Within r2SCAN on r2SCAN+rVV10 geometries, an m-HfO₂ (001) slab in vacuum (P21/c, 6 cation layers) (clean film held at +1.5% biaxial lattice strain) (remark: not checked against measurements) is found to have a specific surface energy (mean of both faces, relative to the equally strained crystal) of 1.81 J/m2, a total energy referenced to the zero-strain bulk monoclinic phase (space group P21/c) of 526.6 meV per cation, a ΔE_bulk of the parent crystal at the same strain vs. the strain-free m-phase (P21/c) of 16.4 meV per cation and an abs. face-to-face vacuum-level offset of 0.00 eV.

Within one-shot HSE06 on r2SCAN+rVV10 orbitals and geometries, a freestanding (101)-oriented rutile TiO₂ (P42/mnm) film 6 cation layers thick (in-plane lattice constants optimized, areas taken before relaxation, unpassivated) (remark: not checked against measurements) is found to have a specific surface energy (mean of both faces) of 1.10 J/m2.

an antipolar Pbca ZrO₂ (001) slab in vacuum (8 cation layers) (clean slab, indexed to a 10.1 × 5.3 × 5.1 Å bulk cell) was studied in one-shot HSE06 on r2SCAN+rVV10 orbitals and geometries (remark: not checked against measurements), where its specific surface energy (mean of both faces) equals 1.67 J/m2, its energy difference E − Em (m: bulk monoclinic P21/c phase) equals 400.1 meV per cation and its ΔE_bulk of the parent phase relative to the m-phase (P21/c) equals 54.5 meV per cation.

a Pca2_1 Hf₀.₅Zr₀.₅O₂ (111) slab in vacuum (8 cation layers) (c-axis polarization, plane-by-plane Hf/Zr alternation, 1 extra F⁻ on the + surface and as many F in place of O on the − surface per 45 Å² cell) was studied in one-shot HSE06 on r2SCAN+rVV10 orbitals and geometries (remark: not checked against measurements), where its specific surface energy (mean of both faces, relative to the crystal and free HF and H2O at 0 K) equals 0.77 J/m2, its E_form referenced to monoclinic P21/c bulk and free molecular HF and H₂O at 0 K equals 201.7 meV per cation, its ΔE_bulk of the parent phase relative to the m-phase (P21/c) equals 66.1 meV per cation, its surface charge-pair formation energy E_f with respect to the clean film (per pair, HF in, H₂O out, favorable if negative) equals -3.444 eV and its shift in bulk-based ionization potential from the bare-slab value (averaged over both surfaces) equals 0.11 eV.

Within optB88-vdW//rev-vdW-DF2, the (201) titanium monosilicide surface (#62) (outer planes as cut: TiSi/Si/Si/TiSi at depths of 0.0/0.6/0.9/1.5 Å, axes: 6.5 × 3.6 × 5.0 Å) (remark: not checked against measurements) is found to have a specific surface energy (at mid-range chemical potentials) of 2.54 J/m2.

Within RPBE on rescaled PBEsol geometries, the (7 7 -2)-oriented surface of molybdenum (#229) (miscut from (110), without reconstruction) (remark: not checked against measurements) is found to have a specific surface energy of 2.82 J/m2.

the (100) pentamolybdenum trisilicide surface (#140) (outer planes as cut: Si2/Mo2/Mo2Si2/Mo2 at depths of 0.0/0.9/1.6/2.4 Å, axes: 9.7 × 9.7 × 4.9 Å) was studied in r2SCAN+rVV10//rev-vdW-DF2 (remark: not checked against measurements), where its specific surface energy (at mid-range chemical potentials) equals 2.63 J/m2.

Within r2SCAN+rVV10 on rescaled PBEsol geometries, the (701) surface of Rh (Fm-3m) (unreconstructed, vicinal to (100)) (remark: not checked against measurements; run without spin, though a magnetic state lies lower) is found to have a specific surface energy of 3.13 J/m2.